DFT results

## a-In–Ga–Zn–O with cation ratio In:Ga:Zn = 1:3:6, H atom (neighbours Ga at 1.57 Å (which has 3 O), Zn at 1.75 Å (4 O); nearest O at 2.31 and 2.47 Å) at an O vacancy holding one H (charge -1; as H on metal; the missing O was bonded to 1 Ga and 3 Zn; nearest metals Zn at 1.4 Å, Zn at 1.4 Å, Zn at 1.6 Å, Zn at 3.4 Å and Zn at 3.4 Å)
HSE06 on r2SCAN geometries results
remark: such values missed their lab check, which had only other elements; a learned potential made the glass; metals trap two of the electrons, and in HSE06 such forms are almost never as stable as charge +1
quadrupole coupling C_Q of ²H: 0.098 MHz
field-gradient asymmetry η: 0.16